Pt2LaSrSb2 (space group P-3m1, No. 164) / DFT-HSE06 / compression modulus 78 GPa
Ti3VC2Sn2 (space group P3m1, No. 156) / PET-OMAD-S (machine-learned potential) / compression modulus 138 GPa
Lu5C (space group R-3m, No. 166) / DFT-PBEsol / compression modulus 57 GPa
LiCsTe (space group Pnma, No. 62) / DFT-PBEsol / compression modulus 13 GPa
Ag2CuO (space group C2/m, No. 12) / DFT-PBEsol / compression modulus 127 GPa
Zn3CdTe3Se (space group Pmm2, No. 25) / DFT-PBEsol / compression modulus 50 GPa
YNa2RbCl6 (space group R3, No. 146) / PET-OMAD-S (machine-learned potential) / compression modulus 17 GPa
Al2MgSe4 (space group I-42m, No. 121) / PET-OMat-S (machine-learned potential) / compression modulus 36 GPa
Zr3MgO (space group Pm-3m, No. 221) / DFT-PBEsol / compression modulus 126 GPa
GaNi5As (space group P4/mmm, No. 123) / SevenNet-l3i5 (machine-learned potential) / compression modulus 166 GPa
NbTi5C6 (space group P-3m1) / DFT-HSE06 / compression modulus 285 GPa
In3TlBa4Sb4 (space group Cm, No. 8) / DFT-PBEsol / compression modulus 33 GPa
InSc2N3 (space group P-3m1, No. 164) / DFT-r2SCAN / compression modulus 204 GPa
MgTiIrRh (space group F-43m) / DFT (LDA) / compression modulus 211 GPa
In3BP4 (space group P-4m2, No. 115) / MACE-MPA-0 (machine-learned potential) / compression modulus 76 GPa
AlCuNb (space group P4/nmm, No. 129) / DFT-PBEsol / compression modulus 139 GPa
NbLi3O4 (space group I-42m, No. 121) / DFT-HSE06 / compression modulus 64 GPa
SnIn2Te (space group I-42d, No. 122) / DFT-r2SCAN / compression modulus 36 GPa
Pd5ScSi (space group P4/mmm, No. 123) / PET-MAD-S 1.6 (machine-learned potential) / compression modulus 136 GPa
Ga3AlN3P (space group R3m) / DFT-PBEsol / compression modulus 149 GPa
Ni2HfP2 (space group P-3m1, No. 164) / DFT-PBEsol / compression modulus 181 GPa
ordered Zr2.5Ti0.5Sn (space group I4/mmm, No. 139) / DFT-HSE06 / compression modulus 108 GPa
PdMgSrSi2 (space group I-4m2, No. 119) / DFT-PBEsol / compression modulus 82 GPa
La2BaO4 (space group Fd-3m, No. 227) / DFT-PBEsol / compression modulus 95 GPa